First-principles data

With r2SCAN ΔSCF on r2SCAN+rVV10 geometries, we obtain for a surface Al atom (bonded to 2 O, and to 2 F of the adsorbate; 0.5 Å below the adsorbate-free surface's top heavy atom) beside reacted F2 (split into 2 × F (on Al)) on non-crystalline Al$_2$O$_3$ carrying 7.2 OH per nm² of surface (adsorbed at a surface density of 0.90 × 10¹⁴ per cm²) (remark: its lab check passed, but had no case like this; one small patch, and a learned potential made the glass; the surface is metastable, as it has a lower form; other products may be lower) an aluminum 2p3/2 core-electron binding energy shift (ΔCEBE) from the same level in the substrate of 0.90 eV, a ΔBE_initial(Al 2p3/2) vs. substrate peak of 0.07 eV and an Al 2p3/2 XPS shift due to final-state effects, measured from the substrate's own peak of 0.83 eV.